DFT results

ZnCdS$_2$ (space group P3m1, #156) by r2SCAN → electronic permittivity 5.44, ionic permittivity 3.44, refractive index 2.33, birefringence 0.050, reflectance below the gap 0.160, electronic polarisability 12.8 Å³ per formula unit
sodium yttrium borohydride (space group Cmcm, #63) by HSE06 → electronic permittivity 2.35, refractive index 1.53, birefringence 0.009, reflectance below the gap 0.044, electronic polarisability 17.1 Å³ per formula unit
AlAgGeSe$_4$ (space group I$\bar{4}$, #82) by r²SCAN and r²SCAN+rVV10 → electronic permittivity 7.11, ionic permittivity 2.32, refractive index 2.67, birefringence 0.021, reflectance below the gap 0.207, electronic polarisability 27.8 Å³ per formula unit
KCa$_4$B$_3$O$_9$ (space group Ama2, #40) by r2SCAN → electronic permittivity 2.99, ionic permittivity 11.6, refractive index 1.73, birefringence 0.038, reflectance below the gap 0.072, electronic polarisability 18.9 Å³ per formula unit